Simulation summary

DFT (PBEsol) predicts that AlB2-type CrB2 (space group P6/mmm) has an aggregate compressional wave velocity V_P of 8.972 km s⁻¹, a transverse elastic wave velocity in the polycrystal of 5.056 km s⁻¹ and a Debye temperature derived from elastic moduli of 859.8 K. As measured, it has a Debye temperature of 690 K (calorimetric, low temperature, acoustic modes only convention, low-temperature heat capacity). DFT (PBEsol) predicts that MnFeGa intermetallic (space group Pnma) has an aggregate compressional wave velocity V_P of 5.602 km s⁻¹, a transverse elastic wave velocity in the polycrystal of 3.037 km s⁻¹ and a Debye temperature derived from elastic moduli of 436.0 K. DFT (PBEsol) gives FeMnPtAu5 intermetallic (space group Pmm2) an aggregate compressional wave velocity V_P of 3.595 km s⁻¹, a transverse elastic wave velocity in the polycrystal of 1.465 km s⁻¹ and a Debye temperature derived from elastic moduli of 196.8 K. vdW-DF-C09 predicts that cubic antiperovskite Sr3SiO (space group Pm-3m) has an aggregate compressional wave velocity V_P of 5.259 km s⁻¹, a transverse elastic wave velocity in the polycrystal of 3.271 km s⁻¹ and a Debye temperature derived from elastic moduli of 367.8 K. MACE-MPA-0 (machine-learned potential) predicts that uranium silicide (USi3) (space group Pm-3m) has an aggregate compressional wave velocity V_P of 5.654 km s⁻¹, a transverse elastic wave velocity in the polycrystal of 3.398 km s⁻¹ and a Debye temperature derived from elastic moduli of 441.1 K. PET-OMat-S (machine-learned potential) gives CdCoAl4O8 (space group F-43m) an aggregate compressional wave velocity V_P of 7.736 km s⁻¹, a transverse elastic wave velocity in the polycrystal of 4.043 km s⁻¹ and a Debye temperature derived from elastic moduli of 618.0 K. DFT (PBEsol) predicts that manganese selenide (MnSe) (space group P63/mmc) (remark: not the ground state) has an aggregate compressional wave velocity V_P of 3.662 km s⁻¹, a transverse elastic wave velocity in the polycrystal of 2.223 km s⁻¹ and a Debye temperature derived from elastic moduli of 282.7 K. As measured, MnSe (cubic, Fm-3m) has a Debye temperature of 360 K. DFT (r2SCAN) predicts that Fe3Pd8 intermetallic (space group C2/m) has an aggregate compressional wave velocity V_P of 4.971 km s⁻¹, a transverse elastic wave velocity in the polycrystal of 2.391 km s⁻¹ and a Debye temperature derived from elastic moduli of 329.4 K. PET-OMat-S (machine-learned potential) predicts that NbOs3 intermetallic (space group Pm-3m) has an aggregate compressional wave velocity V_P of 5.280 km s⁻¹, a transverse elastic wave velocity in the polycrystal of 2.917 km s⁻¹ and a Debye temperature derived from elastic moduli of 390.1 K. PET-MAD-S 1.6 (machine-learned potential) predicts that HfAuCu4 (space group F-43m) has an aggregate compressional wave velocity V_P of 4.419 km s⁻¹, a transverse elastic wave velocity in the polycrystal of 2.439 km s⁻¹ and a Debye temperature derived from elastic moduli of 339.7 K. DFT (PBEsol) predicts that NbCo4Mo intermetallic (space group C2/m) has an aggregate compressional wave velocity V_P of 6.159 km s⁻¹, a transverse elastic wave velocity in the polycrystal of 3.130 km s⁻¹ and a Debye temperature derived from elastic moduli of 454.6 K. DFT (r2SCAN) predicts that MgNbNi2 intermetallic (space group Fm-3m) has an aggregate compressional wave velocity V_P of 5.805 km s⁻¹, a transverse elastic wave velocity in the polycrystal of 2.886 km s⁻¹ and a Debye temperature derived from elastic moduli of 401.2 K. PET-MAD-S 1.6 (machine-learned potential) predicts that F1 Po1 Tl3 (space group Pm-3m) has an aggregate compressional wave velocity V_P of 2.155 km s⁻¹, a transverse elastic wave velocity in the polycrystal of 1.090 km s⁻¹ and a Debye temperature derived from elastic moduli of 116.1 K. DFT (PBEsol) predicts that MnFePtNi5 intermetallic (space group Amm2) (on the lattice of MnFeCoNi5) has an aggregate compressional wave velocity V_P of 6.376 km s⁻¹, a transverse elastic wave velocity in the polycrystal of 3.358 km s⁻¹ and a Debye temperature derived from elastic moduli of 507.6 K. BLYP predicts that titanium carbide (TiC) (space group P63/mmc) has an aggregate compressional wave velocity V_P of 9.213 km s⁻¹, a transverse elastic wave velocity in the polycrystal of 5.343 km s⁻¹ and a Debye temperature derived from elastic moduli of 788.6 K. In the lab, TiC (Fm-3m) shows a longitudinal speed of sound of 10.12 km/s (ceramic, ultrasonic pulse-echo), a transverse speed of sound of 6.1 km/s (ceramic, 96% dense, pulse-echo ultrasonic) and a Debye temperature of 923 K. SevenNet-l3i5 (machine-learned potential) predicts that copper calcium telluride (Cu3CaTe4) (space group P-43m) has an aggregate compressional wave velocity V_P of 3.077 km s⁻¹, a transverse elastic wave velocity in the polycrystal of 1.394 km s⁻¹ and a Debye temperature derived from elastic moduli of 156.8 K. MACE-MPA-0 (machine-learned potential) gives Cu6SnWS8 (space group F-43m) an aggregate compressional wave velocity V_P of 4.131 km s⁻¹, a transverse elastic wave velocity in the polycrystal of 2.081 km s⁻¹ and a Debye temperature derived from elastic moduli of 255.7 K. SevenNet-l3i5 (machine-learned potential) gives Fe4CoRh (space group F-43m) an aggregate compressional wave velocity V_P of 6.965 km s⁻¹, a transverse elastic wave velocity in the polycrystal of 3.068 km s⁻¹ and a Debye temperature derived from elastic moduli of 450.0 K. DFT (PBEsol) predicts that Ge1 Mg2 Se4 (space group Fd-3m) has an aggregate compressional wave velocity V_P of 4.435 km s⁻¹, a transverse elastic wave velocity in the polycrystal of 2.212 km s⁻¹ and a Debye temperature derived from elastic moduli of 260.4 K. MACE-MPA-0 (machine-learned potential) gives L12 Cu3Al an aggregate compressional wave velocity V_P of 5.190 km s⁻¹, a transverse elastic wave velocity in the polycrystal of 2.537 km s⁻¹ and a Debye temperature derived from elastic moduli of 365.8 K. PET-OMat-S (machine-learned potential) gives VWFe4 intermetallic (space group F-43m) an aggregate compressional wave velocity V_P of 5.219 km s⁻¹, a transverse elastic wave velocity in the polycrystal of 2.838 km s⁻¹ and a Debye temperature derived from elastic moduli of 411.1 K. PET-OMAD-S (machine-learned potential) gives Hf6SnSi (space group Pm-3) (on the lattice of Hf6WSi) an aggregate compressional wave velocity V_P of 3.873 km s⁻¹, a transverse elastic wave velocity in the polycrystal of 1.993 km s⁻¹ and a Debye temperature derived from elastic moduli of 247.1 K. PET-OMat-S (machine-learned potential) predicts that Cu2Sn3Pb intermetallic (space group Pn-3m) has an aggregate compressional wave velocity V_P of 3.125 km s⁻¹, a transverse elastic wave velocity in the polycrystal of 1.378 km s⁻¹ and a Debye temperature derived from elastic moduli of 161.7 K. SevenNet-0 (machine-learned potential) predicts that VReFe4 intermetallic (space group F-43m) has an aggregate compressional wave velocity V_P of 6.413 km s⁻¹, a transverse elastic wave velocity in the polycrystal of 2.697 km s⁻¹ and a Debye temperature derived from elastic moduli of 405.7 K.